Ca₄CuAg₃Te₄F₄ [I4̄2m, No. 121]
functional: SOGGA
remark: doubtful
mh* (harmonic average over directions): 0.420 m_0

AlPSe₃ [R3, No. 146]
functional: r2SCAN+D3(BJ)
mh* (harmonic average over directions): 0.567 m_0